- BaFe2ZrO6 (space group P4/mmm): LDA density of states within about 0.2 eV of the Fermi level 0.533 states/eV per atom, spin polarisation near the Fermi level -61.19 %, largest spin moment on one atom 1.900 μB
- Li2Ag (space group P6/mmm), on the lattice of Li2Pd: PBE density of states within about 0.2 eV of the Fermi level 0.334 states/eV per atom, mean Fermi velocity 7.598 10⁵ m/s
- SnSi₂ (space group Imma), P = 3 GPa: revPBE density of states within about 0.2 eV of the Fermi level 0.142 states/eV per atom
- eta2-AlCu, +2.4% (001) biaxial strain: PW91 density of states within about 0.2 eV of the Fermi level 0.216 states/eV per atom
- CoMnNi (space group P3m1), keeping the CoPtNi lattice: LDA density of states within about 0.2 eV of the Fermi level 2.204 states/eV per atom, mean Fermi velocity 1.628 10⁵ m/s, spin polarisation near the Fermi level -10.62 %, largest spin moment on one atom 1.745 μB
- WRh₃ (space group P6₃/mmc), +2% (0001) biaxial strain: TPSS density of states within about 0.2 eV of the Fermi level 0.747 states/eV per atom
- Ga₂Ni₂Sn (space group P4/mbm): r²SCAN density of states within about 0.2 eV of the Fermi level 0.414 states/eV per atom
- CoPt₂Ni (space group Cmmm), +1% (010) biaxial strain: PBE density of states within about 0.2 eV of the Fermi level 1.295 states/eV per atom, mean Fermi velocity 2.884 10⁵ m/s, spin polarisation near the Fermi level -66.41 %, largest spin moment on one atom 1.966 μB, energy relative to the unstrained cell 2.180 meV/atom, mean in-plane stress, positive in tension 2.403 GPa
- Sr₂TiMnO₆ (space group P4/mmm), +1.6% (001) biaxial strain: PBE (remark: not the ground state; doubtful) density of states within about 0.2 eV of the Fermi level 0.121 states/eV per atom, spin polarisation near the Fermi level 55.73 %
- Mn2PBr (space group R3m): PBEsol (remark: not the ground state) density of states within about 0.2 eV of the Fermi level 0.744 states/eV per atom, mean Fermi velocity 2.057 10⁵ m/s, spin polarisation near the Fermi level -62.39 %, largest spin moment on one atom 4.604 μB
- HfZr₂Nb₂N₅ (space group I4mm): PBEsol density of states within about 0.2 eV of the Fermi level 0.344 states/eV per atom
- MoTiS₃Te (space group P3m1): revPBE density of states within about 0.2 eV of the Fermi level 0.610 states/eV per atom, largest spin moment on one atom 0.188 μB